Simulation summary

| compound | symmetry | system | functional | remark | result | experiment |
|---|---|---|---|---|---|---|
| orthorhombic WTe2 | Pmn21, No. 31 | freestanding sheet, layer count 1 | r2SCAN+D3(BJ) | - | energy of cleavage 0.42 J m-2 | - |
| orthorhombic RhCo2 | Immm, No. 71 | (001) slab, slab thickness = 7.7 Å | PBEsol | - | surface energy per unit area 2.63 J m-2 | - |
| rhombohedral Hf2Zr2CN3 | R3m, No. 160 | substitutional S on the N site (SN) (next to 3 Hf and 3 Zr), site fraction 1/12 | PBE | - | substitution energy E_sub 2.44 eV | - |
| orthorhombic CoNiCu | Imm2, No. 44 | (010) slab, slab thickness = 7.0 Å | PBE | - | WF 4.42 eV | - |
| LaAgOS | P4/nmm | (100) surface, 4.1 Å film | PBE | - | electron affinity χ 3.35 eV | - |
| cubic NbCoPb | F-43m, No. 216 | (110) slab, slab thickness = 10.6 Å | MACE-MPA-0 (machine-learned potential) | - | surface energy per unit area 1.51 J m-2 | - |
| rhombohedral GaBP2 | R3m, No. 160 | neutral interstitial Cu atom (Cu_i), in-plane biaxial strain of +1.6%, (0001) orientation (pseudocubic {111}), 28-atom simulation cell, elemental phases as reference | PBE | - | ΔEf 1.89 eV | - |
| trigonal AlCu2InO4 | P-3m1, No. 164 | - | HSE06 | - | computed band gap 1.96 eV | - |
| WSSe | - | substitutional Br on the Se site (BrSe) in a sheet, site fraction 1/12 | rSCAN | doubtful | WF 4.27 eV | - |
| orthorhombic AgTlTe | Pnma, No. 62 | (010) slab, slab thickness = 7.3 Å | HSE06@PBE | - | computed Eg^dir 1.316 eV | - |
| dolomite-type BaB2TiO6 | R-3 | - | PBE | - | total (electronic + ionic) dielectric constant 18.7 | static permittivity = 11.5 (ceramic, microwave frequency) |
| theta-Al2Cu | I4/mcm, No. 140 | neutral Al vacancy (VAl), 24-atom supercell, Al-rich conditions | PBEsol | - | ΔEf 1.49 eV | - |
| Cs4WSeO6 | P3 | neutral Cs vacancy (site 1 of 4), 36-atom cell, from the pure elements | PBE | doubtful: it includes the strain energy of another functional's geometry | ΔEf 3.00 eV | - |
| monoclinic InGa2P2As | Cm, No. 8 | (010) slab, slab thickness = 4.0 Å | r2SCAN | - | computed band gap 2.07 eV | - |
| trigonal V2C | P-3m1, No. 164 | (10-10) slab, slab thickness = 9.9 Å | PBE | - | WF 2.73 eV | - |
| wurtzite ZnO | P63mc, No. 186 | neutral Zn vacancy (VZn), supercell size: 36 atoms | optB88-vdW | doubtful: the moment doesn't fit the electron count, so bands are partly filled on this k-mesh | total spin magnetic moment of the cell 1.666 μ_B; highest spin moment of any atom 0.195 μ_B | - |